First-principles data

Q: What does DFT (r2SCAN) give for substitutional chlorine on the selenium site in Zn4SeS3 in P-43m (chemically ordered alloy)?
A: The QTAIM charge of the Cl atom with the defect in the +1 charge state is -0.65 e.